With HSE06, we obtain for Ag1 Al1 Se1 Te1 (I212121) a calculated minimum direct energy gap of 2.055 eV.

Calculations on ordered W0.75Mo0.25 (Cmcm) with MACE-MPA-0 (machine-learned potential) yield a V/N of 16 Å³ per atom.